Task: estimate the rev-vdW-DF2 result for C2H4 on Al/Ni-terminated NiAl(110) in the presence of preadsorbed CN (4.3 × 10¹⁴ cm⁻²) (in-plane cell area 0.94 nm²) (remark: the search may have missed a lower arrangement of the layer).
Answer: d(C_ads–Ni_surf), shortest 2.08 Å, longest C-H bond length in the adsorbate 1.10 Å and C–C bond distance in the adsorbate 1.42 Å

Task: estimate the rev-vdW-DF2 result for CHCHCHCHCHC on the (111) surface of nickel.
Answer: d(C_ads–Ni_surf), shortest 1.83 Å and longest intra-adsorbate C-C bond length 1.46 Å

Task: estimate the rev-vdW-DF2 result for atomic C adsorbed on Ni-terminated δ-Ni2Si(100) (axes b < a < c).
Answer: d(C_ads–Ni_surf), shortest 1.80 Å and d(C_ads–Si_surf), shortest 1.98 Å

Task: estimate the rev-vdW-DF2 result for CO on the Ni/Si-terminated NiSi(111) surface at an initial Si adatom coverage of 5.2 nm⁻² (in-plane cell area 1.16 nm²).
Answer: d(C_ads–Ni_surf), shortest 1.79 Å and C–O bond distance in the adsorbate 1.15 Å